First-principles data

According to r2SCAN+SOC, C2Sc3Y3 (C2) has a mean density of states in a window of roughly ±0.2 eV centred on EF of 1.082 states/eV per atom.
At the optB88-vdW level, AgAl4Ni3 (P-4m2) shows a mean density of states in a window of roughly ±0.2 eV centred on EF of 0.341 states/eV per atom.
According to r2SCAN+SOC, Ta2Nb3 (I4/mmm) has a mean density of states in a window of roughly ±0.2 eV centred on EF of 1.429 states/eV per atom.
At the DFT-r2SCAN level, Mg5Zn3 (Cmmm) shows a mean density of states in a window of roughly ±0.2 eV centred on EF of 0.304 states/eV per atom.
At the DFT (LDA) level, Ni3Pt (P63/mmc) shows a mean density of states in a window of roughly ±0.2 eV centred on EF of 1.808 states/eV per atom, a DOS spin polarization near EF of -68.39 %, a maximum local spin moment of 0.665 μB and an orbital part of the moment on the most strongly magnetic element of 0.009 μB.
According to rMS-RPBEl, Al4NiSi2Y2 (I4/mmm) has a mean density of states in a window of roughly ±0.2 eV centred on EF of 0.365 states/eV per atom.
According to OFR2, Ag2InNi3 (C2) (at a pressure of 10 GPa) has a mean density of states in a window of roughly ±0.2 eV centred on EF of 0.754 states/eV per atom.
According to BEEF-vdW, SiTa6W (Pm-3) has a mean density of states in a window of roughly ±0.2 eV centred on EF of 0.802 states/eV per atom.
At the DFT (LDA) level, NbPtS2Se2 (Pm) (at a pressure of 1 GPa) shows a mean density of states in a window of roughly ±0.2 eV centred on EF of 0.511 states/eV per atom.
At the DFT-r2SCAN level, CoNiPd4Sn2 (Amm2) shows a mean density of states in a window of roughly ±0.2 eV centred on EF of 0.469 states/eV per atom, a DOS spin polarization near EF of -12.66 % and a maximum local spin moment of 1.826 μB.
According to DFT-PBEsol, CaFeSb2 (P4/nmm) (at a pressure of 3 GPa) has a mean density of states in a window of roughly ±0.2 eV centred on EF of 0.681 states/eV per atom, a maximum local spin moment of 1.454 μB, a magneto-crystalline anisotropy energy (MAE) per volume (positive values favour an easy axis) of -0.354 MJ/m³ and an orbital part of the moment on the most strongly magnetic element of 0.085 μB.
According to OFR2, AlC2OTi4 (P-6m2) has a mean density of states in a window of roughly ±0.2 eV centred on EF of 0.374 states/eV per atom.
According to DFT-r2SCAN, diyttrium carbide electride (under +3.6% shear between [0001] and [11-20]) has a mean density of states in a window of roughly ±0.2 eV centred on EF of 0.756 states/eV per atom, a Fermi velocity averaged over the Fermi surface of 2.255 10⁵ m/s, an E_strained − E_unstrained of 1.392 meV atom⁻¹ and a shear stress of 0.521 GPa.
At the DFT-PBEsol level, SiTi3 (Fm-3m) shows a mean density of states in a window of roughly ±0.2 eV centred on EF of 1.051 states/eV per atom, a Fermi velocity averaged over the Fermi surface of 2.080 10⁵ m/s, a DOS spin polarization near EF of -31.49 %, a G_VRH of 38.56 GPa, an E_Hill of 106.0 GPa and a c11 of 160.1 GPa.
According to DFT (LDA), BrCl3Cs2Cu (I4mm) has a mean density of states in a window of roughly ±0.2 eV centred on EF of 0.500 states/eV per atom.
According to r2SCAN+SOC, Co2MgTa (Fm-3m) has a mean density of states in a window of roughly ±0.2 eV centred on EF of 0.357 states/eV per atom, a maximum local spin moment of 0.851 μB and a max. abs. orbital moment on a single atom of 0.031 μB.
At the WC level, TaZn7 (Fm-3m) (+1.5% uniaxial strain along [111]) shows a mean density of states in a window of roughly ±0.2 eV centred on EF of 0.295 states/eV per atom.
According to SOGGA, Cu2InGa4 (C2/m) has a mean density of states in a window of roughly ±0.2 eV centred on EF of 0.354 states/eV per atom.
According to r2SCAN+rVV10, BiNaO6Ta2 (Fm-3m) has a mean density of states in a window of roughly ±0.2 eV centred on EF of 0.354 states/eV per atom.
According to r2SCAN+SOC, Au2BiInSn (C2/m) has a mean density of states in a window of roughly ±0.2 eV centred on EF of 0.390 states/eV per atom.
According to DFT-PBEsol, CMgTi2 (R-3m) (under +3.6% shear between [11-20] and [0001]) has a mean density of states in a window of roughly ±0.2 eV centred on EF of 0.489 states/eV per atom, a Fermi velocity averaged over the Fermi surface of 2.750 10⁵ m/s, an E_strained − E_unstrained of 0.965 meV atom⁻¹ and a shear stress of 0.771 GPa.
According to r2SCAN+rVV10, Ge2Mg2SeTe3 (P3m1) has a mean density of states in a window of roughly ±0.2 eV centred on EF of 0.175 states/eV per atom.
According to DFT-r2SCAN, Ga3Hf4Nb (I4/mmm) (lattice fixed to that of Ti4NbGa3) has a mean density of states in a window of roughly ±0.2 eV centred on EF of 0.277 states/eV per atom.
At the DFT-r2SCAN level, CoCuLa2Mg (P4/mmm) shows a mean density of states in a window of roughly ±0.2 eV centred on EF of 0.615 states/eV per atom.